At the r²SCAN+U level, triclinic Mo2V4O13 (space group P1) shows an E_f of -2.18 eV atom⁻¹. At the r²SCAN+rVV10 level, Dy2O2(SO4) (space group C2/c) shows an E_f of -3.06 eV atom⁻¹. According to r²SCAN+U, tetragonal CrGaSbO6 (space group P4_2nm) has an E_f of -1.93 eV atom⁻¹. According to r²SCAN+rVV10, monoclinic InBiTe (space group C2/m) has an E_f of -0.28 eV atom⁻¹.